Calculated properties

Compound	Symmetry	System	Method	Remark	Result
ordered Al$_{1.5}$Ga$_{0.5}$CO	Fmm2, #42	uniaxially strained by -0.8% along [010]	DFT-LDA	-	total energy per atom referenced to zero strain 0.514 meV/atom; σ (uniaxial, tension positive) -1.899 GPa
CdHg2TeSSe	P21, #4	-	GAM	-	Hill shear modulus 12.85 GPa; VRH Young's modulus 34.24 GPa; largest normal-mode wavenumber at the simulation cell's Brillouin-zone center 223.5 cm^-1; enthalpy of mixing ΔH$_{mix}$ from the Cmc21 end members CdHg$_{2}$S$_{2}$Se and CdHg$_{2}$Te$_{2}$Se 7.794 meV/atom; Poisson's ratio from the Hill-averaged bulk and shear moduli 0.333; polycrystalline longitudinal sound velocity 2.844 km/s
YAlO3	P63cm	-	DFT (PBEsol)	-	electron band mass 0.41 mₑ
YWO4	Cmmm	-	DFT (PBEsol)	without LO-TO splitting	highest optical phonon frequency at Γ 795 cm^-1
MgZrN$_{2}$	R$\bar{3}$m, #166	pressurized to 15 GPa	r2SCAN meta-GGA	-	cell length a 3.148 angstrom; c lattice constant 14.94 angstrom; D$_{calc}$ 5.576 g/cm^3; mean nearest-neighbour distance 2.195 angstrom; shortest center-to-vertex distance in the N coordination polyhedron 2.187 angstrom; longest N bond length in the first coordination shell 2.220 angstrom
Ta$_{2}$ZrN$_{3}$	P$\bar{6}$2c, #190	-	r2SCAN meta-GGA	-	phonon contribution to the basal-plane electrical resistivity at 300 K 34.49 uOhm cm; ρ$_{ph}$(300 K) along c 21.27 uOhm cm; λ 0.353; electron mean free path (EMFP) at 300 K 8.158 nm
GeClBr	C2/m, #12	pressurized to 4 GPa	DFT-LDA	-	atomic volume 22.8 Å3/atom
MgNa2SiTe4	I-42m, tetragonal	-	r2SCAN meta-GGA	-	calculated band-gap energy 1.16 eV